Simulation summary

formula & symmetry & theory & result \\
\hline
GeSb$_2$Se$_4$ & No. 166 & r2SCAN+rVV10 shifted to the HSE06 gap & refractive index at 589 nm (across c) 5.53; refractive index at 589 nm (along c) 6.67 \\
C14H10N4S2 & P21/c & r2SCAN+rVV10 & energy of formation 0.08 eV per atom \\
Pb$_2$ScNbO$_6$ (PSN) & No. 14 & r²SCAN & field gradient Vzz (Nb) -1.81 ×10²¹ V/m²; field gradient's asymmetry (Nb) 0.67; quadrupole coupling size (Nb) 14.0 MHz; highest NQR line (Nb) 2.25 MHz \\
Ca2(SO4)(OH)2 & C2/c & r²SCAN & electron mass (at 19° from a) 0.53 m_e; electron mass (at 19° from the normal to the ab plane) 0.54 m_e; electron mass (along b) 0.56 m_e \\
intermetallic La$_2$Pt$_4$Ga$_5$ & No. 69 & r²SCAN & states at the Fermi level 0.31 per eV per atom \\
Ba2MgIn7 & P-4m2 & r²SCAN & absorption of a small sphere in water (400 to 700 nm) 13 μm²/μm³; absorption of a small sphere in water (700 to 1350 nm) 5.0 μm²/μm³ \\
intermetallic CaAgZnAl & No. 216 & r²SCAN & absorption of a small sphere in water (400 to 700 nm) 18 μm²/μm³; absorption of a small sphere in water (700 to 1350 nm) 3.5 μm²/μm³ \\
intermetallic V$_3$W$_3$Al & No. 2 & r²SCAN & nearest neighbours (V–V) 2.58 Å; nearest neighbours (V–W) 2.60 Å; nearest neighbours (V–Al) 2.65 Å \\
LaRh$_2$SnGe (lanthanum rhodium tin germanide) & No. 129 & r²SCAN & energy of formation -0.90 eV per atom \\
Ti$_2$FeSb (titanium iron antimonide) & No. 11 & r²SCAN & electrons per atom (filled shells, Sb 5p) 3.9; band centre from the Fermi level (filled shells, Sb 5p) -4.22 eV \\
Hf$_4$CoGe (hafnium cobalt germanide) & No. 97 & r²SCAN & states at Fermi level with spin-orbit coupling 0.70 per eV per atom \\
Cu$_2$La$_2$AsO$_2$S & No. 99 & r²SCAN & interband ε2 (0.5 eV) 12; interband ε2 (0.75 eV) 6.8; interband ε2 (1 eV) 1.5; interband ε2 (1.25 eV) 0.95; interband ε2 (1.5 eV) 2.2; interband ε2 (2 eV) 0.83 \\
KCuPdS$_5$ (potassium copper palladium sulfide) & No. 11 & r²SCAN & electron density of states mass 4.2 m_e; effective density of conduction states at 300 K 2.2e+20 per cm³; distance to the next conduction band 0.00 eV; hole mass 1.4 m_e; hole density of states mass 2.6 m_e; effective density of valence states at 300 K 1e+20 per cm³ \\
C$_{14}$H$_{28}$MnN$_2$O$_{12}$S$_2$ & No. 2 & r2SCAN+rVV10 & energy of formation -0.62 eV per atom \\
USb$_2$ (uranium diantimonide) & No. 129 & r2SCAN+rVV10 & states at the Fermi level 0.57 per eV per atom \\
C$_{11}$H$_{17}$N$_3$O$_3$ & No. 7 & r2SCAN+rVV10 & mean Bader charge (C) 0.57 e; mean Bader charge (H) 0.07 e; mean Bader charge (O) -1.23 e; mean Bader charge (N) -1.30 e \\
intermetallic NbRh & No. 123 & r²SCAN & shear modulus 80.7 GPa; Young's modulus 217 GPa; Poisson ratio 0.35; density 10.4 g/cm³; hydrostatic bulk modulus 237 GPa; universal anisotropy index 1.8 \\
Zr7In & Fm-3m & r²SCAN & interband ε2 (0.5 eV) 122; interband ε2 (0.75 eV) 65; interband ε2 (1 eV) 42; interband ε2 (1.25 eV) 32; interband ε2 (1.5 eV) 27; interband ε2 (2 eV) 13 \\
Mn$_4$MgO$_4$F$_6$ & No. 1 & r2SCAN+U & gap slope with pressure 0.5 meV/GPa; theoretical gap slope with log volume -0.05 eV; log moment slope with log volume 0.16; hydrostatic bulk modulus 90.8 GPa \\
Sc$_3$Zr$_2$Sb$_3$ (scandium zirconium antimonide) & No. 193 & r²SCAN & states at the Fermi level per eV per atom of its element (Sc 3d) 0.58; states at the Fermi level per eV per atom of its element (Zr 4d) 0.89; states at the Fermi level per eV per atom of its element (Sb 5s) 0.008; states at the Fermi level per eV per atom of its element (Sb 5p) 0.080 \\
K6OTe2 & P-3m1 & HSE & theoretical band gap 2.65 eV \\
CrSe$_2$ (chromium diselenide) & No. 194 & r2SCAN+rVV10 shifted to the HSE06 gap & refractive index at 589 nm (across c) 4.01; refractive index at 589 nm (along c) 3.94 \\
Mn(SO4)Cl & C2/c & r2SCAN+U & Curie Weiss temperature 20 K \\
La3YGa4 & P4/mmm & r²SCAN & colour CIELAB (L*) 83; colour CIELAB (a*) -2; colour CIELAB (b*) 0.00; colour CIELAB (C*) 2 \\
Cu8Fe2O5(PO4)4 & C2 & r2SCAN+U & electron density of states mass 10 m_e; effective density of conduction states at 300 K 8e+20 per cm³; distance to the next conduction band of its spin 0.00 eV; hole mass 33 m_e; hole density of states mass 14 m_e; effective density of valence states at 300 K 1.3e+21 per cm³ \\
intermetallic LaAgSn$_2$ & No. 63 & r²SCAN & width of hyperbolic range 0.00 eV; mean interband ε2 from 800 to 2500 nm 38 \\
intermetallic Hf$_6$Al$_7$ & No. 166 & r²SCAN & states at Fermi level with spin-orbit coupling 0.39 per eV per atom; cohesive energy with spin-orbit coupling 5.20 eV/atom \\
AuSn4SeS2 & P2/m & r²SCAN & bulk modulus 59 GPa \\
BiLa$_4$SbTe$_2$ & No. 10 & r2SCAN+rVV10 & field gradient Vzz (Bi) 3.44 ×10²¹ V/m²; field gradient's asymmetry (Bi) 0.02; quadrupole coupling size (Bi) 35.1 MHz; highest NQR line (Bi) 5.86 MHz; field gradient Vzz (Sb) 1.54 ×10²¹ V/m²; field gradient's asymmetry (Sb) 0.02 \\
intermetallic MgNb$_3$Ru$_4$ & No. 139 & r²SCAN & elastic constant (C11) 363 GPa; elastic constant (C12) 166 GPa; elastic constant (C13) 153 GPa; elastic constant (C33) 379 GPa; elastic constant (C44) 97.0 GPa; elastic constant (C66) 93.4 GPa \\
intermetallic Ag$_3$Sn$_4$ & No. 12 & r²SCAN & mean Bader basin volume (Ag) 19.9 Å³; mean Bader basin volume (Sn) 26.1 Å³ \\
hexagonal plutonium(III) hydride & No. 194 & r²SCAN & sizes of spin moments (with spin-orbit coupling, Pu) 3.92 μB \\